Simulation summary

We ran DD-PBE0 on HSE06 geometries on interstitial W in diamond cubic Si (space group Fd-3m) (charge +1, spin 1/2, about C3v symmetry) (remark: sensitive to the k-mesh) and found that its net spin on all the Si atoms is 0.72 electrons and its net spin on all the W atoms is 0.28 electrons.